DFT results

NbLaGe3 in P63/mmc
functional: DFT-r2SCAN
net magnetic moment μ: 0.00 Bohr magnetons per atom

Cr3Sb in Pm-3n
functional: DFT-r2SCAN
net magnetic moment μ: 0.00 Bohr magnetons per atom

Hg2Te in P-4m2
functional: r2SCAN+rVV10
net magnetic moment μ: 0.00 Bohr magnetons per atom

NiLiOF in Pmc21
functional: r2SCAN+U
net magnetic moment μ: 0.00 Bohr magnetons per atom

Sn3Pd13Ni4 in P4mm
functional: DFT-r2SCAN
remark: the magnetic order is undecided
net magnetic moment μ: 0.19 Bohr magnetons per atom

WSnTiO7 in Cm
functional: r2SCAN+rVV10
net magnetic moment μ: 0.00 Bohr magnetons per atom

CoMo2As3 in Pnma
functional: r2SCAN+rVV10
net magnetic moment μ: 0.00 Bohr magnetons per atom

Cu3WO5 in Aem2
functional: r2SCAN+U
remark: the magnetic order is undecided
net magnetic moment μ: 0.11 Bohr magnetons per atom

lithium chromium oxide in Fd-3m
functional: r2SCAN+U
net magnetic moment μ: 0.00 Bohr magnetons per atom

ScCsFr2F6 in Fm-3m
functional: DFT-r2SCAN
net magnetic moment μ: 0.00 Bohr magnetons per atom

Au3Mn2Sb3 in R3m
functional: r2SCAN+rVV10
net magnetic moment μ: 1.08 Bohr magnetons per atom

BeMn2Si3 in P4/mmm
functional: DFT-r2SCAN
remark: the magnetic order is undecided
net magnetic moment μ: 0.01 Bohr magnetons per atom